Calculated properties

Crystal	Space group	Functional	Small-sphere absorption in water over the 400–700 nm range [μm²/μm³]	Small-sphere absorption in water over the 700–1350 nm range [μm²/μm³]
orthorhombic Hf2In3	Fdd2	DFT (r2SCAN)	12	4.4
tetragonal Sr2Pt4GaSb3	P-4m2	DFT (r2SCAN)	26	7.4
Nb3Ga2	P4/mbm	DFT (r2SCAN)	12	5.1
cubic HfSb	P213	DFT (r2SCAN)	11	5.4
trigonal V4Pt2CN	P-3m1	DFT (r2SCAN)	12	3.8
tetragonal ScZr2TaO	P4/mmm	DFT (r2SCAN)	16	4.6
monoclinic YPt2Ge3	C2/m	DFT (r2SCAN)	13	4.5
orthorhombic Sr2IrCuGa4	Amm2	DFT (r2SCAN)	24	5.4
orthorhombic Mg6Zn2Al	Immm	DFT (r2SCAN)	6.2	1.7
orthorhombic Mg3PdCu	Cmcm	DFT (r2SCAN)	22	2.7
LaCu4As3	P4/mmm	DFT (r2SCAN)	19	7.6
rhombohedral La3Pt8Ga	R3m	DFT (r2SCAN)	12	5.3
tetragonal Ti2Cu4GaAl	P4/mmm	DFT (r2SCAN)	14	6.8
tetragonal RuPdPt2	P4/mmm	DFT (r2SCAN)	8.6	1.7
Ca4AuInN2	Amm2	DFT (r2SCAN)	22	8.7
tetragonal Ba2Cu4InGe3	P-4m2	DFT (r2SCAN)	23	6.9
Tl2Pb7	P-31m	DFT (r2SCAN)	9.4	3.2
tetragonal La2Ni3AlSi4	P-4m2	DFT (r2SCAN)	14	7.0
rhombohedral BaSr2In9	R-3m	DFT (r2SCAN)	14	3.2
monoclinic Pd2Ag3Au4	C2/m	DFT (r2SCAN)	24	4.7
orthorhombic La2Zn2Si3	Cmcm	DFT (r2SCAN)	15	5.0
tetragonal Sc2RhGe2	P4/mbm	DFT (r2SCAN)	12	5.6
Sr2Ni3Ge2	Pmma	DFT (r2SCAN)	26	5.7
orthorhombic FrAuGa	Cmce	DFT (r2SCAN)	26	8.2
cubic NbMn	Pm-3m	DFT (r2SCAN)	6.9	2.1
hexagonal ZrZnGa	P63/mmc	DFT (r2SCAN)	12	4.8
rhombohedral La8AsTe4S3	R-3m	r2SCAN+rVV10	16	19
orthorhombic Y2MgCu2	Cmmm	DFT (r2SCAN)	26	5.9
Ta3Ir	Pm-3n	DFT (r2SCAN)	8.6	3.4
hexagonal CaYCuAs2	P63mc	DFT (r2SCAN)	14	0.50
Ca3Cu2Ge4	C2/m	DFT (r2SCAN)	12	7.0
orthorhombic PdZn5	Cmmm	DFT (r2SCAN)	15	3.1